| formula | case | theory | remark | result |
|---|---|---|---|---|
| stack of 3 WSe2 monolayers arranged AbA, BcB, CaC from bottom to top | sites lettered from the bottom, anions in capitals, doped by two symmetric gates, carriers at 300 K, atoms held fixed, steps are vacuum above minus below, each extrapolated to the plane midway between the outermost atoms | r2SCAN+rVV10 | this method missed its lab check | electrostatic potential step with 3×10¹³ holes per cm² -35.7 mV; electrostatic potential step with 1×10¹³ holes per cm² -72.9 mV; electrostatic potential step with 0.3×10¹³ holes per cm² -88.2 mV; electrostatic potential step with no carriers -95.2 mV; electrostatic potential step with 0.3×10¹³ electrons per cm² -82.9 mV; electrostatic potential step with 1×10¹³ electrons per cm² -59.1 mV |
| 3L WS2 (AbA CaC AbA) | sites lettered from the bottom, anions in capitals, doped by two symmetric gates, carriers at 300 K, atoms held fixed, steps are vacuum above minus below, each extrapolated to the plane midway between the outermost atoms | r2SCAN+rVV10 | this method missed its lab check | electrostatic potential step with 3×10¹³ holes per cm² 0.0 mV; electrostatic potential step with 1×10¹³ holes per cm² 0.0 mV; electrostatic potential step with 0.3×10¹³ holes per cm² 0.0 mV; electrostatic potential step with no carriers 0.0 mV; electrostatic potential step with 0.3×10¹³ electrons per cm² 0.0 mV; electrostatic potential step with 1×10¹³ electrons per cm² 0.0 mV |
| 4-layer stack of BN in Ab Bc Ab Bc stacking | sites lettered from the bottom, anions in capitals, doped by two symmetric gates, carriers at 300 K, atoms held fixed, steps are vacuum above minus below, each extrapolated to the plane midway between the outermost atoms | rev-vdW-DF2 with spin-orbit coupling | the same calculation in r2SCAN+rVV10 missed its lab check | electrostatic potential step with 3×10¹³ holes per cm² 18.3 mV; electrostatic potential step with 1×10¹³ holes per cm² 51.5 mV; electrostatic potential step with 0.3×10¹³ holes per cm² 94.8 mV; electrostatic potential step with no carriers 133.6 mV |
| AbBcA BaCcB-stacked α-In2Se3 bilayer with the fourfold-coordinated sides facing outward | sites lettered from the bottom, anions in capitals, doped by two symmetric gates, carriers at 300 K, atoms held fixed, steps are vacuum above minus below, each extrapolated to the plane midway between the outermost atoms | rev-vdW-DF2 | the same calculation in r2SCAN+rVV10 missed its lab check | electrostatic potential step with 3×10¹³ holes per cm² 20.7 mV; electrostatic potential step with 1×10¹³ holes per cm² 26.8 mV; electrostatic potential step with 0.3×10¹³ holes per cm² 30.2 mV; electrostatic potential step with no carriers 32.0 mV; electrostatic potential step with 0.3×10¹³ electrons per cm² 30.9 mV; electrostatic potential step with 1×10¹³ electrons per cm² 27.8 mV |
| vertical heterostructure of anti-aligned WSe2 (bottom, AbA) and MoSe2 (top, BaB) monolayers | sites lettered from the bottom, anions in capitals, strained to a common lattice, doped by two symmetric gates, carriers at 300 K, atoms held fixed, steps are vacuum above minus below, each extrapolated to the plane midway between the outermost atoms | DFT (LDA) | the same calculation in r2SCAN+rVV10 missed its lab check | electrostatic potential step with 3×10¹³ holes per cm² -67.1 mV; electrostatic potential step with 1×10¹³ holes per cm² -52.0 mV; electrostatic potential step with 0.3×10¹³ holes per cm² -47.0 mV; electrostatic potential step with no carriers -44.8 mV; electrostatic potential step with 0.3×10¹³ electrons per cm² -52.1 mV; electrostatic potential step with 1×10¹³ electrons per cm² -67.8 mV |
| parallel-stacked bilayer MoS2 in AbA BcB registry | sites lettered from the bottom, anions in capitals, doped by two symmetric gates, carriers at 300 K, atoms held fixed, steps are vacuum above minus below, each extrapolated to the plane midway between the outermost atoms | rev-vdW-DF2 | the same calculation in r2SCAN+rVV10 missed its lab check | electrostatic potential step with 3×10¹³ holes per cm² -47.2 mV; electrostatic potential step with 1×10¹³ holes per cm² -57.1 mV; electrostatic potential step with 0.3×10¹³ holes per cm² -61.0 mV; electrostatic potential step with no carriers -62.9 mV; electrostatic potential step with 0.3×10¹³ electrons per cm² -55.6 mV; electrostatic potential step with 1×10¹³ electrons per cm² -42.9 mV |
| stack of 3 MoSe2 monolayers arranged AbA, BcB, CaC from bottom to top | sites lettered from the bottom, anions in capitals, doped by two symmetric gates, carriers at 300 K, atoms held fixed, steps are vacuum above minus below, each extrapolated to the plane midway between the outermost atoms | r2SCAN+rVV10 | this method missed its lab check | electrostatic potential step with 3×10¹³ holes per cm² -45.0 mV; electrostatic potential step with 1×10¹³ holes per cm² -77.0 mV; electrostatic potential step with 0.3×10¹³ holes per cm² -91.6 mV; electrostatic potential step with no carriers -98.4 mV; electrostatic potential step with 0.3×10¹³ electrons per cm² -85.2 mV; electrostatic potential step with 1×10¹³ electrons per cm² -60.0 mV |
| MoSSe/MoSSe bilayer (AbA BcB, bottom layer Se-Mo-S, top layer S-Mo-Se, both read upward) | sites lettered from the bottom, anions in capitals, doped by two symmetric gates, carriers at 300 K, atoms held fixed, steps are vacuum above minus below, each extrapolated to the plane midway between the outermost atoms | DFT (LDA) | the same calculation in r2SCAN+rVV10 missed its lab check | electrostatic potential step with 3×10¹³ holes per cm² -90.7 mV; electrostatic potential step with 1×10¹³ holes per cm² -97.6 mV; electrostatic potential step with 0.3×10¹³ holes per cm² -100.1 mV; electrostatic potential step with no carriers -101.2 mV; electrostatic potential step with 0.3×10¹³ electrons per cm² -93.9 mV; electrostatic potential step with 1×10¹³ electrons per cm² -79.2 mV |